We ran r2SCAN with HSE06 band edges on Sc on Hf's site in cubic Hf3N4 in I-43d (in equilibrium with the phases into which the crystal would decompose) and found that its formation energy with Fermi level in mid gap is 0.62 eV.